gaseous AsH(OH), name: hydrido(hydroxo)arsenic by ωB97M-V//ωB97X-D3(BJ) => cation relaxation energy (E_relaxed − E_neutral geometry) -0.14 eV, ΔE for anion relaxation from the neutral equilibrium structure -0.29 eV
solid Ru(C5H4SiMe3)2 (C5H4SiMe3 has SMILES C[Si](C)(C)c1cc[cH-]c1), hypothetical molecular crystal, P21/c, primitive cell containing 2 f.u., structure prototype: the Fe analog by PBE0-D4//rev-vdW-DF2 (remark: the same calculation in rev-vdW-DF2 missed its lab check on differences between like compounds) => sublimation energy excluding zero-point and thermal contributions 109.0 kJ mol⁻¹, Δ_subH at 298 K (approximated by static Δ_subE − 2RT) 104.1 kJ mol⁻¹, D4 dispersion contribution to the static sublimation energy 132.2 kJ mol⁻¹
wurtzite ZnO (P63mc), Mg on Zn's site next to Sn on Zn's site, charge +2, atom: O with 1 Sn at 1.98 Å, 1 Mg at 2.03 Å and 2 Zn at 2.08 to 2.09 Å, 2.0 Å from the defect by DFT (r2SCAN) => ground-state partial charge on oxygen from Bader analysis -1.32 e, defect-induced change in the Bader charge on oxygen -0.05 e
rutile SnO2 (P42/mnm), tin-site erbium, defect charge -1, conc. 1E20 cm-3, w/o free-carrier scattering, directional avg. by r2SCAN + T-matrix and Boltzmann transport (remark: this method missed its lab check on dopants that give free carriers; the defect's scattering is probably a little low) => phonon thermal conductivity degradation (T = 300 K) 25 %, defect contribution to the thermal resistivity at room temperature 7.0 m K/kW
polar orthorhombic ZrO2 (space group Pca2₁), (001)-oriented film under -2% epitaxial (biaxial) strain, coherent polarization switching through the tetragonal phase by HSE06 on r2SCAN+rVV10 geometries => computed band-gap energy (at the transition state) 5.8 eV
single Y atom on bicrystalline freestanding monolayer h-BN, 21.8° tilt boundary, 5-7 ring structure with B-B bonds by RPBE on r2SCAN+rVV10 geometries (remark: not checked against measurements) => penetration barrier from above, relative to the landing site 3.92 eV, permeation barrier through the sheet from the lower side, relative to the adsorption site where the atom lands 3.92 eV
Ca2Ag7 (Cmcm), geometry optimized at the r²SCAN level, axis convention b < a < c by r2SCAN + Boltzmann transport with a constant mean free path (remark: this method missed its lab check) => ordinary RH at 295 K (H ∥ a, low-field limit, negative if electron-like) 4.68 ×10⁻¹⁰ m³/C, normal Hall coefficient at 295 K (low field along b, negative for n-type conduction) 2.12 ×10⁻¹⁰ m³/C, low-field ordinary Hall coeff. (295 K, B ∥ c, n-type negative) 4.50 ×10⁻¹⁰ m³/C, ordinary RH at 295 K (low-field limit, directional average, negative if electron-like) 3.77 ×10⁻¹⁰ m³/C
Co at the Σ11 (332) symmetric tilt boundary about [1-10] in fcc Cu, replacing Cu, 0.83 solute atoms per nm² by DFT (r2SCAN) (remark: the solute's site lies off the boundary plane) => shortest Co–Cu interatomic distance 2.49 Å, extra boundary-normal displacement of the grains compared with the clean boundary (positive = expansion) 0.00 Å
a-Si3N4 surface bearing 4.3 NH2 groups and 4.3 NH groups per nm², reaction N-H* + RuCpEt(CO)2 → N-RuEt(CO)2* + CpH (RuCpEt(CO)2 = dicarbonyl(cyclopentadienyl)(ethyl)ruthenium) at a full inhibitor layer of acetylacetone (enol) (bound by Hacac + NH2* → C5H7O2* + NH3; 3.4 per nm²), less one molecule per cell,, lateral cell area 1.16 nm², under 10 Pa of gas by transition-state theory on HSE06-D3(BJ)//r2SCAN+rVV10 (remark: not checked against measurements; an unconfirmed saddle; its edge-sharing tetrahedra may be unusually reactive; one patch of a glass that a learned potential made; the separated products may be too high; the slab has a lower form; with estimated vibrations) => log10(r_net / s⁻¹) per site at 150 °C, competing reactions neglected -25.8, log10(r_net / s⁻¹) per site at 250 °C, competing reactions neglected -21.2, log10(r_net / s⁻¹) per site at 350 °C, competing reactions neglected -18.1
W_5/1T-HfS2 (monolayer), unreacted adsorbed state by DFT (PBEsol) (remark: the same calculation in r2SCAN+rVV10 missed its lab check; rests on an intact structure that is metastable against reacting with the surface; the flat form isn't level) => energy of the heaped or upright form less the flat-lying form -2.35 eV
gaseous Hf(NMe2)2(OH)⁺, cation of: bis(dimethylamido)(hydroxo)hafnium by ωB97M-V//ωB97X-D3(BJ) => ground-state 2S + 1 value 1
InGaZnO4 with an amorphous structure, O atom (bonded to 1 In, 1 Ga and 2 Zn at 1.87 to 2.12 Å), quenched, defect-free, sample ID 6 by r2SCAN with semicore states (remark: such values missed their lab check; a learned potential made the glass) => ¹⁷O quadrupole coupling constant (C_Q) 3.51 MHz